Calculated properties

1. cubic PbVO3 (Pm-3m): r2SCAN computed band gap 0.00 eV
2. Ca2 Cl1 Cu1 O2 (R-3m): an optimally tuned hybrid with spin-orbit coupling computed band gap 5.09 eV
3. potassium nickel cobalt telluride (KNiCoTe2) (I-4m2): r2SCAN computed band gap 0.00 eV
4. H2 N1 Pa1 (Fm-3m): r2SCAN computed band gap 0.00 eV